Simulation summary

PBEsol with a finer k-mesh on r²SCAN+rVV10 geometries run on shorted FeCAP made of (001)-oriented Pca21 HfO2 and (111)-oriented, nitrogen-terminated VN electrodes, t_FE = 8 cation layers, B1-VN strained to the FE lattice, abrupt monodomain model, P vs. cubic fluorite (remark: the same calculation in HSE06 missed its lab check; an electrode reconstructed) finished: hole Schottky barrier height with polarization pointing toward the interface = 0.49 eV